Simulation summary

r²SCAN on HSE06 geometries predicts that a gallium–oxygen divacancy in InGaZnO₄ (space group P2/m, monoclinic) (Ga and Zn arranged in rows, defect charge 0, total spin 1/2, O position surrounded by 2 Ga and 2 Zn at an average distance of 1.99 Å, approximate point group C1) has a spin population summed over all Ga atoms of -0.01 electrons, a spin population summed over all In atoms of 0.00 electrons, a spin population summed over all O atoms of 0.96 electrons and a spin population summed over all Zn atoms of 0.05 electrons.

PBEsol on HSE06 geometries predicts that hydrogen in an interstitial position in zinc-blende GaP (q = 0, S = 1/2, approximately C_3v symmetry) (remark: this charge is never the stable one) has a spin population summed over all Ga atoms of 0.45 electrons, a spin population summed over all H atoms of 0.18 electrons and a spin population summed over all P atoms of 0.38 electrons.

r²SCAN on HSE06 geometries predicts that nickel on the gallium site in wurtzite GaN (spin-1 center in the -1 charge state, symmetry close to C1) has a spin population summed over all Ga atoms of 0.03 electrons, a spin population summed over all N atoms of 0.34 electrons and a spin population summed over all Ni atoms of 1.63 electrons.

r²SCAN on HSE06 geometries predicts that nitrogen on the oxygen site complexed with nitrogen on the oxygen site in beta-Ga₂O₃ (spin-1/2 center with net charge -1 and nearly C_2h symmetry, on one oxygen site with 3 Ga neighbors at 1.87 Å on average and another with 3 at 1.87 Å on average) (remark: this charge is never the stable one) has a spin population summed over all Ga atoms of -0.01 electrons, a spin population summed over all N atoms of 0.96 electrons and a spin population summed over all O atoms of 0.05 electrons.

HSE06 predicts that gallium on the silicon site complexed with hydrogen in an interstitial position in alpha-quartz SiO₂ (space group P3₂21, trigonal) (q = +1, S = 1/2, approximately C1 symmetry) (remark: HSE06, which gave the structure, may spread the hole too far) has a spin population summed over all Ga atoms of -0.01 electrons, a spin population summed over all H atoms of 0.00 electrons, a spin population summed over all O atoms of 1.02 electrons and a spin population summed over all Si atoms of -0.02 electrons.

PBEsol on HSE06 geometries gives Ga on Si's site next to a vacancy of Si in diamond cubic Si (space group Fd-3m) (charge 0, spin 1/2, about Cs symmetry) a spin population summed over all Ga atoms of 0.01 electrons and a spin population summed over all Si atoms of 0.99 electrons.